Computed values

PET-MAD-S 1.6 (machine-learned potential) gives Fr1 Li1 Na1 P1 (space group Pmn2₁, no. 31) an E_form of -0.45 eV per atom.